{"compound": "TaTi3CN3", "space_group": "P4mm, tetragonal", "method": "DFT-PBEsol", "V/N [A^3/atom]": 9.8}
{"compound": "kesterite Cu2ZnSnS4", "method": "DFT-r2SCAN", "calculated band gap [eV]": 0.47}